Formula, Symmetry, Case, Theory, Result
GaS2, #2, "freestanding sheet, 2 layers", rVV10, electron affinity 4.23 eV
BeZn2SSe2, #44, -, DFT-r2SCAN, me* 0.20 m_e
La4As2TeS, Imma, "(110) surface, 15.3 Å film", PET-OMAD-S (machine-learned potential), specific surface energy 0.48 J/m^2
KH8N3, C2221, "P substituting for N (3-fold site), 8.33% P", DFT-HSE06, theoretical maximum gap around the Fermi energy 3.262 eV; theoretical ε(lowest unoccupied) − ε(highest occupied) 3.262 eV